formula & case & method & result \\
\hline
the first intermediate in the aqueous cleavage of the V-O bond of VO(OH)2-OVO(OH)2 (a cluster model of V2O5) by HF2⁻ & 3 further explicit waters, etchant at 1 mol/L, a path on which the metal first binds the new group; at this point: with the bond whole and a new group other than water on the metal & ωB97M-V/SMD//B3LYP-D4 & V–O(leaving group) Wiberg bond index 0.86; intrinsic atomic orbital partial charge on the central vanadium atom 1.48 e; IAO partial charge of the leaving oxygen atom -0.81 e; V-F Wiberg bond order (new bond) 0.64 \\
the first intermediate in the aqueous cleavage of the V-O bond of VO(OH)2-OVO(OH)2 (a cluster model of V2O5) by H2O2 (keeping its O-O bond) & 3 further explicit waters, etchant at 1 mol/L, a path on which the metal first binds the new group; at this point: with the bond whole and a new group other than water on the metal & ωB97M-V/SMD//B3LYP-D4 & V–O(leaving group) Wiberg bond index 0.50; intrinsic atomic orbital partial charge on the central vanadium atom 1.41 e; IAO partial charge of the leaving oxygen atom -0.78 e \\
first transition state in the wet etching of V$_2$O$_5$ by F⁻(aq), modeled as V-O bond breaking in the VO(OH)$_2$-OVO(OH)$_2$ cluster & 3 further explicit waters, etchant at 1 mol/L, a path on which the metal first binds the new group; at this point: V-F forms and H transfer & ωB97M-V/SMD//B3LYP-D4 & V–O(leaving group) Wiberg bond index 0.87; intrinsic atomic orbital partial charge on the central vanadium atom 1.49 e; IAO partial charge of the leaving oxygen atom -0.79 e; Wiberg bond index (WBI) for the incipient V–F bond 0.14 \\
the first transition state in the aqueous cleavage of the V-O bond of VO(OH)2-OVO(OH)2 (a cluster model of V2O5) by HF with H3O⁺ & 3 further explicit waters, etchant at 1 mol/L, its parts already together, a path on which the metal first binds the new group; at this point: V-F forms and H transfer & ωB97M-V/SMD//B3LYP-D4 & V–O(leaving group) Wiberg bond index 0.76; intrinsic atomic orbital partial charge on the central vanadium atom 1.52 e; IAO partial charge of the leaving oxygen atom -0.73 e; Wiberg bond index (WBI) for the incipient V–F bond 0.17 \\
VO(OH)$_2$-OVO(OH)$_2$ cluster model of V$_2$O$_5$ at the second transition state of V–O cleavage by F⁻(aq) & 3 further explicit waters, etchant at 1 mol/L, a path on which the metal first binds the new group; at this point: 2 H transfers & ωB97M-V/SMD//B3LYP-D4 & V–O(leaving group) Wiberg bond index 0.64; intrinsic atomic orbital partial charge on the central vanadium atom 1.47 e; IAO partial charge of the leaving oxygen atom -0.81 e \\
the first transition state in the aqueous cleavage of the V-O bond of VO(OH)2-OVO(OH)2 (a cluster model of V2O5) by H3PO4 & 3 further explicit waters, etchant at 1 mol/L, a path on which the metal first binds the new group; at this point: V-O forms & ωB97M-V/SMD//B3LYP-D4 & V–O(leaving group) Wiberg bond index 0.61; intrinsic atomic orbital partial charge on the central vanadium atom 1.41 e; IAO partial charge of the leaving oxygen atom -0.75 e; Wiberg bond index (WBI) for the incipient V–O bond 0.09 \\